Relaxed structures from a DFT study of Si on C's site at the 90° Shockley partial in C (Fd-3m)

They can include metastable forms and reference structures, such as a clean host or a free molecule. Learned potentials proposed many of the starting structures, and made any amorphous part.

The defect in the dipole's cell (C575Si, charge +2), relaxed in r2SCAN:
576
Lattice="12.3639 -12.4029 0.0097 13.8274 12.4029 -0.0127 0 0 10.0687" pbc="T T T"
C 12.922 -10.567 0.015
C 14.336 -10.039 0.017
C 9.909 -8.519 0.011
C 14.274 -8.493 0.012
C 11.361 -7.992 0.012
C 15.698 -7.965 0.008
C 6.919 -6.461 0.012
C 11.337 -6.438 0.009
C 15.682 -6.439 0.007
C 8.392 -5.927 0.004
C 12.795 -5.927 0.009
C 12.815 -4.378 0.008
C 17.133 -4.424 0.004
C 18.57 -3.952 0.014
C 14.28 -3.875 0.006
C 5.403 -3.849 0.004
C 9.894 -3.844 0.006
C 18.602 -2.439 0.016
C 9.959 -2.287 0.008
C 14.351 -2.329 0.004
C 2.365 -1.815 0.015
C 11.474 -1.792 0.007
C 2.198 -0.246 0.032
C 11.628 -0.243 0.017
C 0.712 0.264 0.015
C 4.982 0.315 0.047
C 13.112 0.258 0.004
C 13.254 1.807 0.005
C 22.371 1.769 0.002
C 4.833 1.892 0.007
C 8.999 1.928 0.017
C 19.247 2.238 0.024
C 14.743 2.312 0.003
C 23.812 2.333 0.002
C 10.432 2.375 0.007
C 19.263 3.822 0.014
C 10.488 3.902 0.004
C 14.818 3.861 0.003
C 11.935 4.393 0.003
C 16.301 4.365 0.004
C 20.755 4.352 0.006
C 7.637 5.946 -0.004
C 11.957 5.928 0.001
C 16.32 5.924 0.002
C 9.081 6.433 0.008
C 13.403 6.439 0
C 17.789 6.445 0.003
C 9.075 7.944 0.017
C 13.385 7.984 -0.002
C 17.769 8.012 -0.002
C 10.503 8.463 -0.006
C 14.825 8.505 -0.002
C 14.759 10.054 -0.003
C 20.03 -2.06 0.054
C 8.776 0.446 0.174
Si 20.431 -0.387 0.411
C 7.274 0.456 0.843
C 6.946 1.943 1.139
C 7.662 -3.815 1.234
C 7.675 -2.232 1.203
C 9.262 -1.742 1.25
C 22.042 -0.421 1.185
C 15.286 0.239 1.243
C 8.328 2.473 1.248
C 5.481 4.455 1.231
C 10.75 -10.583 1.27
C 12.177 -10.051 1.273
C 12.105 -8.502 1.27
C 16.423 -8.471 1.261
C 9.147 -8.026 1.271
C 13.542 -7.983 1.27
C 9.127 -6.448 1.265
C 13.521 -6.439 1.267
C 17.838 -6.441 1.254
C 19.284 -5.96 1.265
C 6.179 -5.938 1.27
C 10.6 -5.927 1.268
C 14.966 -5.929 1.266
C 19.284 -4.459 1.275
C 10.616 -4.364 1.266
C 14.985 -4.392 1.265
C 6.17 -4.346 1.259
C 20.723 -3.975 1.313
C 12.098 -3.862 1.267
C 16.435 -3.9 1.264
C 20.715 -2.474 1.339
C 16.495 -2.359 1.262
C 3.132 -2.32 1.274
C 12.168 -2.313 1.268
C 17.943 -1.891 1.271
C 22.138 -1.943 1.27
C 4.593 -1.762 1.282
C 13.656 -1.81 1.263
C 13.793 -0.262 1.256
C 18.058 -0.316 1.265
C 4.437 -0.199 1.343
C 9.516 -0.189 1.312
C 24.752 0.248 1.251
C 2.894 0.291 1.304
C 10.972 0.28 1.284
C 11.103 1.832 1.268
C 15.445 1.786 1.255
C 2.712 1.855 1.269
C 21.542 2.219 1.276
C 12.565 2.327 1.265
C 16.972 2.278 1.259
C 4.101 2.401 1.259
C 17.03 3.839 1.261
C 21.492 3.821 1.264
C 12.638 3.873 1.262
C 8.347 3.959 1.257
C 18.525 4.345 1.275
C 9.787 4.423 1.262
C 14.103 4.378 1.261
C 9.8 5.936 1.265
C 14.127 5.927 1.259
C 18.532 5.929 1.264
C 11.239 6.439 1.26
C 15.587 6.441 1.259
C 11.225 7.968 1.259
C 15.567 7.997 1.257
C 12.652 8.492 1.256
C 17.023 8.527 1.258
C 12.593 10.037 1.251
C 14.008 10.567 1.254
C 13.861 12.14 1.253
C 19.875 1.731 1.353
C 19.436 0.217 1.642
C 7.371 -0.158 2.316
C 6.207 2.468 2.435
C 12.925 -10.566 2.532
C 14.338 -10.036 2.534
C 9.907 -8.523 2.528
C 14.275 -8.493 2.528
C 11.36 -7.995 2.528
C 15.7 -7.97 2.524
C 6.918 -6.461 2.528
C 11.336 -6.44 2.526
C 15.683 -6.442 2.523
C 8.39 -5.924 2.521
C 12.794 -5.928 2.526
C 17.121 -5.941 2.517
C 12.814 -4.38 2.525
C 17.131 -4.428 2.522
C 8.395 -4.338 2.511
C 18.571 -3.963 2.527
C 14.277 -3.877 2.524
C 5.434 -3.819 2.523
C 9.889 -3.837 2.526
C 18.584 -2.474 2.539
C 22.832 -2.413 2.532
C 9.942 -2.277 2.53
C 14.345 -2.332 2.521
C 5.393 -2.219 2.515
C 2.357 -1.817 2.528
C 11.467 -1.788 2.532
C 15.805 -1.839 2.52
C 7.021 -1.7 2.451
C 15.92 -0.286 2.513
C 24.071 -0.285 2.506
C 2.192 -0.245 2.538
C 11.621 -0.242 2.546
C 17.359 0.182 2.502
C 22.564 0.202 2.474
C 0.717 0.264 2.524
C 13.114 0.259 2.531
C 17.637 1.747 2.547
C 13.256 1.807 2.523
C 22.351 1.765 2.51
C 4.809 1.941 2.526
C 8.967 1.878 2.516
C 14.744 2.311 2.519
C 23.804 2.326 2.513
C 10.417 2.352 2.524
C 10.479 3.891 2.52
C 14.818 3.861 2.518
C 6.202 3.965 2.472
C 11.931 4.387 2.52
C 16.302 4.366 2.52
C 20.754 4.352 2.528
C 7.633 4.451 2.508
C 11.955 5.924 2.518
C 16.322 5.929 2.517
C 7.638 5.952 2.518
C 9.083 6.433 2.529
C 13.401 6.437 2.517
C 17.796 6.452 2.52
C 9.078 7.94 2.543
C 13.384 7.982 2.515
C 17.779 8.029 2.515
C 10.505 8.463 2.525
C 14.822 8.503 2.515
C 14.756 10.052 2.513
C 11.86 10.545 2.512
C 8.822 0.316 2.554
C 19.237 2.265 2.596
C 19.256 3.833 2.558
C 19.961 -1.935 2.652
C 5.03 0.444 2.697
C 19.598 -0.435 3.005
C 6.521 0.451 3.376
C 18.105 -0.45 3.644
C 21.955 -0.317 3.741
C 6.851 1.932 3.671
C 10.745 -10.586 3.786
C 12.175 -10.053 3.789
C 12.104 -8.504 3.787
C 16.422 -8.465 3.788
C 9.157 -8.008 3.787
C 13.541 -7.985 3.787
C 9.134 -6.441 3.782
C 13.52 -6.441 3.784
C 17.841 -6.439 3.773
C 19.284 -5.951 3.785
C 6.177 -5.938 3.786
C 10.603 -5.923 3.784
C 14.964 -5.931 3.783
C 10.618 -4.364 3.782
C 14.982 -4.398 3.782
C 19.289 -4.447 3.793
C 6.17 -4.349 3.779
C 20.725 -3.958 3.813
C 12.1 -3.862 3.783
C 16.428 -3.908 3.781
C 7.657 -3.815 3.77
C 16.477 -2.383 3.782
C 20.713 -2.448 3.846
C 3.122 -2.328 3.781
C 12.171 -2.314 3.784
C 7.667 -2.229 3.751
C 17.906 -1.937 3.774
C 22.093 -1.895 3.777
C 4.562 -1.763 3.779
C 13.656 -1.81 3.782
C 9.223 -1.742 3.809
C 13.792 -0.26 3.785
C 4.289 -0.192 3.84
C 15.268 0.241 3.777
C 24.757 0.246 3.763
C 2.845 0.285 3.807
C 10.922 0.286 3.819
C 11.094 1.832 3.787
C 15.432 1.791 3.782
C 2.708 1.86 3.786
C 12.563 2.325 3.782
C 16.948 2.292 3.783
C 21.588 2.295 3.794
C 4.102 2.417 3.786
C 8.292 2.392 3.759
C 17.021 3.849 3.782
C 8.33 3.922 3.766
C 12.637 3.872 3.779
C 21.524 3.853 3.782
C 9.777 4.405 3.778
C 14.103 4.377 3.778
C 18.518 4.359 3.796
C 5.484 4.453 3.751
C 9.795 5.925 3.782
C 14.127 5.926 3.776
C 18.529 5.934 3.783
C 11.238 6.43 3.778
C 15.586 6.439 3.776
C 11.227 7.957 3.776
C 15.566 7.994 3.773
C 12.653 8.489 3.773
C 17.019 8.523 3.773
C 12.596 10.035 3.77
C 14.012 10.566 3.771
C 13.87 12.14 3.766
C 9.37 -0.195 3.857
C 20.126 1.739 3.862
C 20.494 0.187 4.002
C 6.429 -0.178 4.83
C 9.909 -8.521 5.046
C 14.275 -8.492 5.046
C 11.361 -7.993 5.046
C 15.7 -7.963 5.043
C 6.918 -6.46 5.046
C 11.336 -6.438 5.043
C 15.685 -6.435 5.041
C 8.392 -5.926 5.038
C 12.795 -5.927 5.043
C 17.127 -5.931 5.035
C 12.814 -4.378 5.042
C 17.142 -4.411 5.039
C 8.399 -4.347 5.027
C 14.279 -3.876 5.041
C 18.59 -3.928 5.05
C 5.403 -3.848 5.038
C 9.894 -3.844 5.04
C 22.826 -2.42 5.032
C 5.344 -2.291 5.028
C 9.958 -2.287 5.042
C 14.347 -2.329 5.04
C 2.366 -1.815 5.05
C 11.473 -1.792 5.042
C 15.814 -1.837 5.034
C 6.799 -1.725 4.963
C 15.976 -0.288 5.007
C 24.094 -0.287 5.014
C 17.518 0.191 4.968
C 22.643 0.189 4.982
C 13.108 0.258 5.041
C 17.685 1.743 5.012
C 13.252 1.807 5.041
C 22.369 1.764 5.041
C 4.834 1.892 5.041
C 14.738 2.313 5.039
C 23.811 2.329 5.039
C 6.208 2.448 4.967
C 10.432 2.374 5.041
C 19.262 3.823 5.049
C 10.488 3.9 5.038
C 14.816 3.862 5.038
C 6.198 3.955 5
C 7.632 4.442 5.022
C 11.935 4.393 5.037
C 16.299 4.367 5.039
C 20.754 4.354 5.04
C 7.638 5.946 5.029
C 11.958 5.926 5.036
C 16.318 5.926 5.037
C 9.081 6.434 5.041
C 13.403 6.438 5.035
C 17.788 6.447 5.038
C 13.386 7.983 5.032
C 17.769 8.013 5.033
C 10.503 8.461 5.029
C 14.825 8.504 5.033
C 14.76 10.053 5.032
C 11.859 10.541 5.023
C 12.925 -10.567 5.051
C 14.338 -10.038 5.051
C 18.624 -2.398 5.058
C 20.071 -1.934 5.141
C 2.2 -0.246 5.068
C 11.626 -0.243 5.052
C 0.717 0.263 5.052
C 4.982 0.315 5.081
C 8.999 1.928 5.051
C 19.252 2.237 5.066
C 9.075 7.945 5.052
C 8.776 0.445 5.208
C 20.402 -0.448 5.438
C 7.274 0.456 5.877
C 21.903 -0.444 6.125
C 7.675 -2.232 6.238
C 6.946 1.943 6.173
C 10.751 -10.584 6.302
C 12.178 -10.052 6.306
C 12.106 -8.503 6.304
C 16.424 -8.47 6.295
C 9.147 -8.025 6.304
C 13.543 -7.983 6.304
C 9.127 -6.447 6.299
C 13.521 -6.438 6.301
C 17.84 -6.44 6.287
C 19.284 -5.959 6.296
C 6.178 -5.936 6.304
C 10.6 -5.926 6.302
C 14.967 -5.927 6.299
C 19.288 -4.459 6.305
C 10.615 -4.364 6.301
C 14.987 -4.391 6.298
C 6.17 -4.345 6.294
C 20.722 -3.973 6.338
C 12.098 -3.862 6.302
C 16.438 -3.896 6.297
C 7.662 -3.814 6.269
C 16.496 -2.357 6.294
C 3.132 -2.32 6.309
C 12.167 -2.312 6.303
C 17.945 -1.883 6.298
C 22.117 -1.944 6.291
C 4.593 -1.762 6.317
C 13.655 -1.81 6.299
C 9.261 -1.741 6.285
C 13.792 -0.262 6.292
C 18.079 -0.32 6.256
C 9.516 -0.19 6.347
C 15.285 0.24 6.278
C 24.75 0.245 6.279
C 2.896 0.291 6.339
C 10.971 0.28 6.319
C 11.102 1.832 6.303
C 15.444 1.787 6.29
C 2.713 1.856 6.303
C 21.538 2.221 6.301
C 12.565 2.327 6.301
C 16.972 2.279 6.291
C 4.102 2.402 6.293
C 8.328 2.472 6.283
C 17.029 3.84 6.294
C 21.492 3.822 6.294
C 12.638 3.872 6.297
C 8.348 3.958 6.29
C 18.525 4.349 6.306
C 9.787 4.421 6.295
C 14.103 4.378 6.296
C 5.482 4.456 6.264
C 9.801 5.933 6.297
C 14.127 5.927 6.294
C 18.531 5.93 6.297
C 11.239 6.437 6.294
C 15.587 6.441 6.294
C 11.226 7.966 6.292
C 15.568 7.996 6.292
C 12.652 8.49 6.29
C 17.023 8.527 6.293
C 12.592 10.034 6.284
C 14.008 10.565 6.288
C 13.861 12.139 6.286
C 20.717 -2.474 6.373
C 4.438 -0.199 6.378
C 19.894 1.704 6.358
C 19.527 0.154 6.472
C 7.371 -0.158 7.351
C 8.395 -4.338 7.545
C 5.393 -2.219 7.549
C 7.021 -1.7 7.486
C 15.94 -0.283 7.538
C 24.053 -0.291 7.509
C 17.398 0.186 7.508
C 22.525 0.201 7.467
C 22.348 1.769 7.53
C 23.804 2.324 7.541
C 6.207 2.467 7.469
C 6.202 3.964 7.506
C 7.633 4.45 7.541
C 13.384 7.982 7.549
C 17.78 8.028 7.549
C 14.823 8.503 7.549
C 14.756 10.052 7.546
C 11.855 10.545 7.538
C 12.926 -10.566 7.565
C 14.339 -10.036 7.568
C 9.906 -8.523 7.56
C 14.275 -8.493 7.562
C 11.36 -7.995 7.561
C 15.7 -7.97 7.558
C 6.918 -6.46 7.561
C 11.336 -6.439 7.56
C 15.683 -6.442 7.556
C 8.39 -5.923 7.555
C 12.795 -5.928 7.56
C 17.121 -5.942 7.55
C 12.815 -4.379 7.558
C 17.132 -4.429 7.554
C 18.572 -3.966 7.555
C 14.279 -3.876 7.557
C 5.434 -3.819 7.558
C 9.889 -3.837 7.56
C 18.589 -2.478 7.561
C 22.825 -2.405 7.556
C 9.942 -2.277 7.565
C 14.348 -2.33 7.554
C 2.357 -1.818 7.562
C 11.467 -1.788 7.567
C 15.81 -1.836 7.55
C 2.193 -0.246 7.571
C 11.621 -0.242 7.581
C 0.718 0.264 7.554
C 8.822 0.316 7.588
C 13.116 0.259 7.567
C 17.655 1.744 7.569
C 13.257 1.807 7.558
C 4.809 1.941 7.56
C 8.967 1.878 7.551
C 14.746 2.311 7.554
C 19.246 2.258 7.598
C 10.416 2.351 7.559
C 19.258 3.828 7.576
C 10.479 3.891 7.555
C 14.819 3.861 7.553
C 11.931 4.387 7.555
C 16.304 4.365 7.554
C 20.755 4.354 7.557
C 7.638 5.95 7.55
C 11.954 5.924 7.553
C 16.322 5.928 7.552
C 9.084 6.428 7.558
C 13.401 6.437 7.552
C 17.796 6.452 7.554
C 9.08 7.93 7.567
C 10.502 8.464 7.554
C 19.977 -1.951 7.657
C 5.03 0.444 7.732
C 19.648 -0.453 7.908
C 6.521 0.451 8.41
C 18.143 -0.454 8.64
C 21.962 -0.305 8.747
C 6.851 1.932 8.705
C 10.744 -10.586 8.814
C 12.174 -10.053 8.821
C 12.103 -8.504 8.821
C 16.421 -8.466 8.822
C 9.16 -8.005 8.82
C 13.541 -7.985 8.821
C 9.136 -6.439 8.815
C 13.52 -6.441 8.818
C 17.839 -6.443 8.807
C 19.283 -5.957 8.817
C 6.178 -5.94 8.82
C 10.603 -5.922 8.818
C 14.964 -5.932 8.816
C 19.285 -4.456 8.822
C 10.619 -4.363 8.816
C 14.983 -4.398 8.815
C 6.17 -4.35 8.814
C 20.729 -3.981 8.831
C 12.101 -3.862 8.818
C 16.428 -3.91 8.812
C 7.657 -3.816 8.804
C 16.483 -2.381 8.809
C 3.122 -2.329 8.815
C 12.173 -2.313 8.818
C 7.667 -2.229 8.786
C 17.916 -1.94 8.795
C 22.086 -1.899 8.805
C 4.562 -1.763 8.813
C 13.66 -1.81 8.815
C 9.223 -1.742 8.843
C 13.8 -0.261 8.818
C 15.286 0.241 8.806
C 24.751 0.247 8.781
C 2.844 0.285 8.841
C 20.501 0.269 8.842
C 11.094 1.832 8.822
C 15.441 1.789 8.814
C 20.124 1.771 8.833
C 2.707 1.859 8.82
C 12.564 2.325 8.816
C 16.958 2.287 8.812
C 21.591 2.31 8.813
C 4.101 2.417 8.82
C 8.292 2.392 8.793
C 17.025 3.845 8.814
C 8.33 3.922 8.8
C 12.638 3.872 8.813
C 21.528 3.86 8.813
C 9.777 4.405 8.812
C 14.104 4.377 8.812
C 18.521 4.353 8.824
C 5.484 4.451 8.785
C 9.795 5.925 8.815
C 14.127 5.926 8.81
C 18.53 5.931 8.815
C 11.237 6.431 8.811
C 15.587 6.439 8.81
C 11.225 7.96 8.808
C 15.566 7.994 8.807
C 12.652 8.49 8.806
C 17.019 8.523 8.807
C 12.594 10.037 8.8
C 14.012 10.567 8.802
C 13.868 12.139 8.791
C 20.71 -2.486 8.855
C 4.289 -0.192 8.874
C 9.37 -0.194 8.892
C 10.923 0.287 8.853
C 6.429 -0.178 9.865
C 6.799 -1.725 9.997
C 15.99 -0.291 10.039
C 24.11 -0.282 10.036
C 17.546 0.194 10.007
C 22.676 0.199 10.014
C 17.693 1.743 10.046
C 6.208 2.448 10.002
C 6.197 3.955 10.035
C 17.121 -5.939 10.069
C 8.4 -4.348 10.062
C 22.827 -2.416 10.066
C 5.344 -2.291 10.062
C 15.822 -1.837 10.066
C 7.632 4.442 10.057
C 11.863 10.544 10.053
